{"formula": "YAlB", "sg": "Cmcm, #63", "xc": "r²SCAN", "electronic density of states near the Fermi level (within about 0.2 eV) [states/eV per atom]": 0.508, "unscreened plasma energy averaged over polarisation directions [eV]": 4.494, "bulk resistivity × MFP, directional mean [10⁻¹⁶ Ω m²]": 13.45}
{"formula": "CdHg2Se3", "sg": "P3m1", "xc": "PBEsol", "lowest zone-center optical phonon frequency (negative if imaginary) [cm^-1]": 21.07}
{"formula": "Ba2Pt3", "sg": "R-3m, #166", "xc": "HSE06", "bulk elastic modulus [GPa]": 62}
{"formula": "Ga4Ge4TeS3", "sg": "Pm", "xc": "rVV10", "density ρ [g/cc]": 4.396, "mean nearest-neighbour distance [Å]": 2.452, "lattice parameter a [Å]": 6.790, "unit cell dimension b [Å]": 3.941, "unit-cell parameter c [Å]": 11.42, "β angle of the conventional unit cell [deg]": 101.3}
{"formula": "CdIr2Sn2", "sg": "P-3m1, #164", "xc": "HISS", "mean atomic volume [Å³/atom]": 19.0}
{"formula": "Mg3ZnGe4As8", "sg": "P1, #1", "xc": "rev-vdW-DF2", "CBM effective mass [m_0]": 0.05}
{"formula": "V2CSn MAX phase", "sg": "P6_3/mmc, #194", "xc": "LAK", "remark": "doubtful: it includes the strain energy of another functional's geometry", "ΔHf [eV atom⁻¹]": -0.28}
{"formula": "Al2AsSb", "sg": "P3m1, #156", "xc": "PET-MAD-S 1.6 (machine-learned potential)", "ΔHf [eV atom⁻¹]": -0.39}
{"formula": "Ge3Si", "sg": "P-4m2", "case": "+1.5% uniaxial strain along [001]", "xc": "r²SCAN", "mean atomic volume [Å³/atom]": 22.2}
{"formula": "Co2Ni2GePb", "sg": "P4mm, #99", "xc": "r²SCAN", "electronic density of states near the Fermi level (within about 0.2 eV) [states/eV per atom]": 0.607, "spin polarization near the Fermi level [%]": -34.49, "maximum site-projected spin moment [μB]": 1.671}
{"formula": "CaReBr5Cl", "sg": "P1, #1", "case": "on the lattice of CaMnBr5Cl", "xc": "LDA", "net magnetization [Bohr magnetons per atom]": 0.38}
{"formula": "MoSi2C3", "sg": "P6_3mc, #186", "xc": "optB88-vdW", "mean atomic volume [Å³/atom]": 11.3}
{"formula": "Ni2Ga2Sn", "sg": "P-3m1", "case": "-1.5% biaxial strain in the (0001) plane", "xc": "HSE06", "lowest zone-center optical phonon frequency (negative if imaginary) [cm^-1]": 109.7}
{"formula": "Ir2AlSi", "sg": "Fm-3m", "xc": "r2SCAN+rVV10", "ΔHf [eV atom⁻¹]": -0.57}
{"formula": "RhNiSi4", "sg": "R-3m, #166", "xc": "WC", "electronic density of states near the Fermi level (within about 0.2 eV) [states/eV per atom]": 0.193}
{"formula": "Rh2CoNi", "sg": "C2/m, #12", "xc": "PBEsol", "lowest zone-center optical phonon frequency (negative if imaginary) [cm^-1]": 135.1}